Relaxed structures from a DFT study of the aqueous cleavage of the Si-N bond of Si(OH)3-N(SiH3)2 (a cluster model of silicon nitride) by H3PO4 with H3O⁺; 3 further explicit waters, its parts already together

They can include metastable forms and fragments. Learned potentials proposed many of the starting structures.

An intermediate (21 H, 1 N, 11 O, 1 P and 3 Si atoms, charge +1, singlet), relaxed in B3LYP-D4 in a continuum of water:
37
pbc="F F F"
O 1.054 0.73 0.98
Si -0.363 0.762 0.112
O -1.783 1.161 0.863
O -0.21 0.654 -1.517
N -0.095 2.751 -0.106
Si 0.696 3.485 1.348
Si -1.585 3.615 -0.651
O 1.03 -2.645 -0.489
P -0.191 -2.428 0.453
O 0.178 -2.786 1.921
O -1.256 -3.472 0.075
O -0.722 -1.01 0.35
O -2.31 -3.203 -2.189
O -0.204 -1.69 -2.97
O 2.89 -0.92 -0.284
O 1.23 -0.815 3.242
H 1.1 0.196 1.808
H -2.335 0.416 1.14
H 2.389 -0.173 0.121
H 2.156 3.317 1.248
H 0.365 4.931 1.306
H 0.114 2.895 2.565
H -2.376 2.744 -1.538
H -2.333 4.019 0.555
H -1.134 4.817 -1.389
H -0.265 -0.218 -1.969
H 0.602 -2.051 2.477
H 0.588 2.811 -0.874
H -2.374 -4.04 -2.675
H -1.708 -3.394 -0.871
H 0.507 -2.178 -2.516
H -1.611 -2.673 -2.65
H 0.099 -1.568 -3.884
H 1.816 -1.968 -0.428
H 3.196 -0.593 -1.145
H 2.133 -0.961 3.569
H 0.715 -0.517 4.01
